First-principles data

Hf$_{4}$CoNi (I422, #97), spin-restricted
functional: r2SCAN
bulk modulus: 134 GPa

NiIr$_{2}$Zn$_{5}$ (Pbam, #55)
functional: r²SCAN+rVV10
bulk modulus: 190 GPa